{"compound": "LaYIn2Sc4Te4", "space_group": "I4mm", "method": "r2SCAN", "density of states within about 0.4 eV of the Fermi level [states/eV per atom]": 0.848, "highest zone-centre vibration of the computed cell [cm⁻¹]": 260.1}